Computed values

According to PET-OMat-S (machine-learned potential), rhombohedral Cd4SSe3 in R3m (-2% isotropic strain within the (0001) plane) has a strain energy Es of 5.926 meV atom⁻¹ and a mean in-plane stress σ∥ (positive = tensile) of -1.687 GPa. At the r2SCAN meta-GGA level, tetragonal Al5As4Sb in I-4m2 (+0.5% strain applied along the [001] axis) shows a strain energy Es of 0.140 meV atom⁻¹ and a tension-positive uniaxial stress of 0.380 GPa. At the PBEsol+D3(BJ) level, In3GaPSb3 in Pm (+4.5% shear strain between [001] and [010]) shows a strain energy Es of 4.690 meV atom⁻¹ and a shear stress τ of 1.142 GPa. According to DFT (PBEsol), aluminum arsenide (-1.5% strain applied along the [110] axis) has a strain energy Es of 1.732 meV atom⁻¹ and a tension-positive uniaxial stress of -1.629 GPa. At the r2SCAN+D3(BJ) level, monoclinic WMo2S2Se4 in Cm (-1.2% strain applied along the [010] axis) shows a strain energy Es of 1.758 meV atom⁻¹ and a tension-positive uniaxial stress of -2.417 GPa. At the DFT (PBEsol) level, A15 V3Au in Pm-3n (+1.2% isotropic strain within the (001) plane) shows a strain energy Es of 5.044 meV atom⁻¹ and a mean in-plane stress σ∥ (positive = tensile) of 4.802 GPa. According to GAM, orthorhombic GeSiO4 in Cmmm (+2% isotropic strain within the (001) plane) has a strain energy Es of 5.996 meV atom⁻¹ and a mean in-plane stress σ∥ (positive = tensile) of 5.577 GPa. According to DFT (PBEsol), monoclinic Cd3ZnSe3Te in Pm (-1.6% isotropic strain within the (010) plane) has a strain energy Es of 3.315 meV atom⁻¹ and a mean in-plane stress σ∥ (positive = tensile) of -1.160 GPa. According to r2SCAN+D3(BJ)-ATM, monoclinic Cd3Zn3S2Te4 in Cm (+1.5% isotropic strain within the (001) plane) has a strain energy Es of 3.652 meV atom⁻¹ and a mean in-plane stress σ∥ (positive = tensile) of 1.361 GPa. According to r2SCAN+D3(BJ), trigonal Hf2SnS2Se4 in P3m1 (+2% [11-20] uniaxial strain, lateral dimensions fixed) has a strain energy Es of 3.816 meV atom⁻¹ and a tension-positive uniaxial stress of 2.434 GPa. At the DFT (PBEsol) level, tetragonal Ca3SnSe4 in P4/mmm (-2.4% equibiaxial strain in (001), other strain components zero) shows a strain energy Es of 14.45 meV atom⁻¹ and a mean in-plane stress σ∥ (positive = tensile) of -4.019 GPa. According to DFT (PBEsol), trigonal MgCd3Hg2S6 in P3m1 (+1.6% strain applied along the [11-20] axis) has a strain energy Es of 0.927 meV atom⁻¹ and a tension-positive uniaxial stress of 0.759 GPa. At the r2SCAN meta-GGA level, monoclinic HfZr2TiO8 in Pm (+3% isotropic strain within the (001) plane) shows a strain energy Es of 10.89 meV atom⁻¹ and a mean in-plane stress σ∥ (positive = tensile) of 2.926 GPa. According to PET-MAD-S 1.6 (machine-learned potential), RbK2H2F in I4/mmm (-0.75% biaxial strain in the (001) plane) has a strain energy Es of 0.420 meV atom⁻¹ and a mean in-plane stress σ∥ (positive = tensile) of -0.410 GPa. According to PET-OMAD-S (machine-learned potential), monoclinic B3PAsSb in Cm (-0.8% strain applied along the [100] axis) has a strain energy Es of 0.745 meV atom⁻¹ and a tension-positive uniaxial stress of -2.138 GPa. According to DFT (PBEsol), rhombohedral GaAl6P4As3 in R3m (+2% isotropic strain within the (11-20) plane) has a strain energy Es of 8.626 meV atom⁻¹ and a mean in-plane stress σ∥ (positive = tensile) of 3.173 GPa. According to DFT (PBEsol), B3N2P in I-4m2 (+0.75% biaxial strain in the (110) plane) has a strain energy Es of 1.622 meV atom⁻¹ and a mean in-plane stress σ∥ (positive = tensile) of 4.638 GPa. According to vdW-DF3-opt1, rhombohedral carbon in R-3m (shear strain of +2.4% between the [1-100] and [0001] directions) (remark: doubtful: the cell may not be fully relaxed) has a strain energy Es of -0.237 meV atom⁻¹ and a shear stress τ of -0.186 GPa. At the r2SCAN+SOC level, monoclinic Cd4MgZnSe5Te in Cm (-3% isotropic strain within the (001) plane) shows a strain energy Es of 10.89 meV atom⁻¹ and a mean in-plane stress σ∥ (positive = tensile) of -2.091 GPa. At the PET-OMAD-S (machine-learned potential) level, Al3Ga2Sb2As3 in Cm (+0.5% biaxial strain in the (001) plane) shows a strain energy Es of 0.430 meV atom⁻¹ and a mean in-plane stress σ∥ (positive = tensile) of 0.532 GPa. At the vdW-DF3-opt1 level, tetragonal LiAgGa2Te4 in I-4 (+2.4% strain applied along the [110] axis) shows a strain energy Es of 1.898 meV atom⁻¹ and a tension-positive uniaxial stress of 0.887 GPa. At the DFT (PBEsol) level, Mg2Pb3S5 in R-3m (+2% uniaxial strain along [1-100], other dimensions held) shows a strain energy Es of 2.670 meV atom⁻¹ and a tension-positive uniaxial stress of 1.871 GPa. At the r2SCAN meta-GGA level, alpha-GeTe in R3m (+3.6% shear strain between [11-20] and [1-100]) shows a strain energy Es of 4.093 meV atom⁻¹ and a shear stress τ of 1.292 GPa. At the CHGNet 0.3.0 (machine-learned potential) level, B1 hafnium nitride (-0.8% strain applied along the [111] axis) shows a strain energy Es of 0.228 meV atom⁻¹ and a tension-positive uniaxial stress of -0.842 GPa. At the GFN1-xTB (tight binding) level, orthorhombic GeSi9C2 in Pmm2 (+2.4% [100] uniaxial strain, lateral dimensions fixed) shows a strain energy Es of 6.357 meV atom⁻¹ and a tension-positive uniaxial stress of 4.639 GPa. At the rigid-ion Morse (force field) level, CaSnO3 in Cmcm (+2% uniaxial strain along [100]) shows a strain energy Es of 4.521 meV atom⁻¹ and a tension-positive uniaxial stress of 5.910 GPa. At the vdW-DF3-opt1 level, rock-salt SnTe in Fm-3m (-1.5% uniaxial strain along [001]) shows a strain energy Es of 3.439 meV atom⁻¹ and a tension-positive uniaxial stress of -2.215 GPa. According to optPBE-vdW, AlB2N3 in Imm2 (-0.5% uniaxial strain along [010]) has a strain energy Es of 0.353 meV atom⁻¹ and a tension-positive uniaxial stress of -2.854 GPa. At the DFT (PBEsol) level, orthorhombic KAlSeTe in I2_12_12_1 (+2.4% strain applied along the [010] axis) shows a strain energy Es of 2.070 meV atom⁻¹ and a tension-positive uniaxial stress of 0.872 GPa. At the r2SCAN meta-GGA level, rhombohedral TaNbCuAl3 in R3m (-1% strain applied along the [1-100] axis) shows a strain energy Es of 1.456 meV atom⁻¹ and a tension-positive uniaxial stress of -3.131 GPa. At the r2SCAN+D3(BJ) level, trigonal ZrSn2S2Se4 in P3m1 (+1.2% strain applied along the [0001] axis) shows a strain energy Es of 0.303 meV atom⁻¹ and a tension-positive uniaxial stress of 0.325 GPa. According to PET-MAD-S 1.6 (machine-learned potential), Heusler alloy TiRu2Ge (shear strain of +3.6% between the [110] and [001] directions) has a strain energy Es of 5.792 meV atom⁻¹ and a shear stress τ of 3.707 GPa.